According to MACE-MPA-0 (machine-learned potential), baddeleyite-type HfO2 has an E − E_fluorite of -72.88 meV/atom.